Calculations on K$_{3}$TlIn$_{2}$Br$_{6}$ in C2/m with DFT-HSE06 yield a calculated direct band gap of 3.51 eV, a bandgap calculated with spin–orbit coupling (SOC) of 3.41 eV and a calculated min. direct gap (incl. SOC) of 3.41 eV.
With DFT-r2SCAN, we obtain for Zr$_{4}$NiGe in I422 an electron occupation of the 4p subshell per germanium atom of 3.1 and an occupied Ge 4p band center relative to the Fermi level of -2.96 eV.